Computed values

Within r²SCAN, C substituting for O (next to 1 Cu) in Sr2CuO3 (space group Immm) (1 in 15) is found to have a cell length a of 3.561 angstrom, a lattice constant b of 3.937 angstrom, a lattice parameter c of 12.60 angstrom, an avg. dopant–NN distance of 1.810 angstrom and a volumetric strain based on volume per atom of 1.764 %.

full-Heusler MnCu₂In was studied in r²SCAN, where its density of states N(E) averaged over approximately E_F ± 0.4 eV equals 0.327 states/eV per atom, its spin polarization around the Fermi energy equals -18.36 % and its maximum local spin moment equals 4.059 Bohr magnetons.

Vac_V⁰ (8-fold site) in V₅P₃N (space group P6₃/mcm, No. 193) (36-atom supercell) was studied in BEEF-vdW, where its density of states N(E) averaged over approximately E_F ± 0.4 eV equals 0.809 states/eV per atom.

Within MACE-MPA-0 (machine-learned potential), Fe₃Co₃Ni₂ (space group Fmmm, No. 69) is found to have a shear modulus (VRH average) of 68.59 GPa, a Young's modulus (Voigt–Reuss–Hill average) of 181.1 GPa, a Voigt-Reuss-Hill Poisson ratio ν_VRH of 0.320, an aggregate compressional wave velocity V_P of 5.541 km/s, an aggregate shear-wave velocity V_S of 2.852 km/s and a Debye temperature from elastic constants of 422.9 K.

Ta_In⁰ in InTaO₄ (space group Pnc2, No. 30) (24-atom supercell, referenced to the pure elements) was studied in PBEsol (remark: doubtful), where its energy of formation equals -0.90 eV.

Mg₃Y₃RhPd₂ (10-10) (space group P-62m, No. 189) (12.6-Å-thick slab) was studied in r²SCAN, where its WF equals 3.03 eV.

A neutral W vacancy (site 2 of 2) in TiW2MoAl12 (space group Pmm2) (32-atom cell, from the pure elements) was studied in PBEsol, where its energy of formation equals 0.70 eV.

Cu₂GeSe₃ (110) (space group Cmc2₁, No. 36) (11.7-Å-thick slab) was studied in PBEsol+D3(BJ), where its IP equals 4.97 eV.

C_N (next to 4 Sc and 2 Ti) in Sc₂Ti₂N₃ (space group P-1, No. 2) (1 of 15 replaced) was studied in r²SCAN, where its density of states N(E) averaged over approximately E_F ± 0.4 eV equals 0.399 states/eV per atom.

Within TPSS, Fe_Al (4-fold site) in Hf₂Zr₂Al₂C₅ (space group Cm, No. 8) (1 of 6 replaced) (remark: doubtful: it includes the strain energy of another functional's geometry) is found to have a substitutional energy of 1.71 eV.

Within r²SCAN+rVV10, V_Fe⁰ in CaFeOSe (space group Pnma, No. 62) (32-atom supercell, referenced to the pure elements) (remark: doubtful: it includes the strain energy of another functional's geometry) is found to have an energy of formation of 1.03 eV.

Within HSE12, Cs₂BaCd₂Te₄ (010) (space group C2/m, No. 12) (4.7-Å-thick slab) is found to have an IP of 4.84 eV.